Crystal  Space group  Functional  Formation energy per atom [eV/atom]
Zr4Ta4AgAu3  I4mm  r2SCAN meta-GGA  -0.28
CdB2TiO6  R-3  r2SCAN meta-GGA  -2.59
CoNi3  R-3m  PET-OMat-S (machine-learned potential)  0.00
NbMoGe4  C2/m  r2SCAN meta-GGA  -0.17